DFT-HSE06 run on SrV₂O₆ (strontium vanadium oxide) (C2/m), keeping the CaV₂O₆ lattice finished: theoretical band gap = 4.5 eV
MS1 run on ordered Hf₀.₅Zr₀.₅V₅ (C2/m) finished: theoretical band gap = 0.0 eV
DFT-r2SCAN run on Ta₄V₂C₃ (tantalum vanadium carbide) (P3m1) finished: theoretical band gap = 0.0 eV
PBE0 run on Ca2LaTaO6 (R-3) finished: theoretical band gap = 6.1 eV
HISS run on InAlBSb₃ (Cm) finished: theoretical band gap = 0.0 eV
PBE0-1/3 run on HfSnS₄ (hafnium tin sulfide) (P3m1), (0001) biaxial strain, ε∥ = +1.5%, ε⊥ = 0 finished: theoretical band gap = 3.2 eV
DFT-PBEsol run on YCdInO₄ (yttrium cadmium indium oxide) (R3m), keeping the ScCdInO₄ lattice finished: theoretical band gap = 1.2 eV
DFT-HSE06 run on Nb₂GeC MAX phase (P6₃/mmc), keeping the Nb₂AuC lattice finished: theoretical band gap = 0.0 eV [measured: unstrained Nb2GeC (P63/mmc): band gap 0 eV (a metal, no gap)]
r2SCAN+D3(BJ)-ATM run on AuGeTaO₅ (C2/c), keeping the AgGeTaO₅ lattice finished: theoretical band gap = 1.3 eV
HISS run on Ni-Al compound NiAl₂ (Fm3̄m) finished: theoretical band gap = 0.0 eV
DFT-HSE06 run on ordered Ga₀.₃₇₅Al₀.₆₂₅P (R3m) finished: theoretical band gap = 2.2 eV
B1WC run on FrRb2Ag3Bi2 (R-3m) finished: theoretical band gap = 1.7 eV
HISS+SOC run on Zr2PtPdGe2 (P-6m2) finished: theoretical band gap = 0.0 eV
DFT (LDA) run on Sc-Zn-In compound Sc₂ZnIn (P4/mmm), shear strain of +6.75% between the [100] and [001] directions finished: theoretical band gap = 0.0 eV
M06-SX run on AgAu₃TeSe (Cm) finished: theoretical band gap = 0.5 eV
DFT (LDA) run on HfTiSe2Te2 (P3m1), +2% biaxial strain in the (0001) plane finished: theoretical band gap = 0.0 eV
DFT-r2SCAN run on Mo-Ru-Ag compound MoRu₂Ag (P4/mmm) finished: theoretical band gap = 0.0 eV
rVV10 run on Sb₄Se₃ (R3̄m), +1% uniaxial strain parallel to [11̄00] finished: theoretical band gap = 0.0 eV
WC run on Y-Zn-Co compound YZn₃Co₂ (Cmmm) finished: theoretical band gap = 0.0 eV
mBJ run on BVO₄ (I4₁/amd) finished: theoretical band gap = 1.8 eV
HSE12+SOC run on ordered ZrWAl₀.₇₅Ga₀.₂₅ (Amm2) finished: theoretical band gap = 0.0 eV
MS0 run on Sc₃As₂S (Immm), biaxial ε∥ = -3%, (100) plane finished: theoretical band gap = 0.0 eV
HISS run on Rb₂HgSiSe₄ (I4̄2m), keeping the K₂HgSiSe₄ lattice finished: theoretical band gap = 3.3 eV
DFT-HSE06 run on ST12 Ge finished: theoretical band gap = 1.0 eV
WC run on LuHfNbO₆ (lutetium hafnium niobium oxide) (P3̄1c) finished: theoretical band gap = 3.5 eV
DFT-HSE06 run on Lu₃GeSe₂ (Immm) finished: theoretical band gap = 0.0 eV
DFT-r2SCAN run on Ti₂Nb₂N₃ (titanium niobium nitride) (I4/mmm) finished: theoretical band gap = 0.0 eV
DFT (LDA) run on ordered Hg₀.₄Zn₀.₆S₀.₄Te₀.₆ (Imm2), ε = +2% along [100], all other strain components zero finished: theoretical band gap = 0.0 eV
DFT-HSE06 run on TaGeSi (Fdd2), on the lattice of MoGeSi finished: theoretical band gap = 0.0 eV [measured: unstrained TaGeSi (phase not stated): band gap 0 eV (metallic, no gap)]
r2SCAN+SOC run on Ti-Nb-Mg compound TiNbMg (Imm2) finished: theoretical band gap = 0.0 eV
rVV10 run on InCl2Br (Cm) finished: theoretical band gap = 2.4 eV
PBEsol+D3 run on In2GaAlSb4 (R3m) finished: theoretical band gap = 0.0 eV